1. Hf1 N2 Zr1 (space group P4/mmm): r2SCAN enthalpy of formation -1.91 eV per atom
2. Cd1 Mg1 Se2 (space group I4̄2d), neutral Mg_Cd defect, vs. pure elements, 32 atoms/cell: MACE-MPA-0 (machine-learned potential) formation energy -1.25 eV
3. Ba1 C2 N2 S2 (space group C2/c), neutral Va_C defect, 28-atom simulation cell: LDA net spin magnetization integrated over the cell 2 Bohr magnetons, max. atomic spin moment ms 0.941 Bohr magnetons
4. L12 Fe3Pt (space group Pm-3m), (111) surface, 6.5 Å film: PBE electron work function 4.81 eV
5. Ga1 H1 Si1 Sr1(112̄0) surface (space group P3m1), t_film = 6.3 Å: rSCAN EA 3.95 eV
6. As1 Ga3 In3 Sb5 (space group Cm): PET-OMat-S (machine-learned potential) isotropic aggregate VP 3.652 km/s, transverse wave speed cT in a polycrystalline solid 2.054 km/s, θD^el 214.2 K
7. Co1 Mo1 Ta2(1 1 0) surface (space group Fm3̄m), t_film = 6.6 Å: PBE electronic density of states near the Fermi level (within about 0.2 eV) 0.980 states/eV per atom, spin polarization near the Fermi level -1.75 %, max. atomic spin moment ms 0.976 Bohr magnetons
8. NaCdP (space group P63mc), neutral P interstitial, 24-atom cell, from the pure elements: PBEsol+D3 (remark: doubtful: it includes the strain energy of another functional's geometry) formation energy 0.90 eV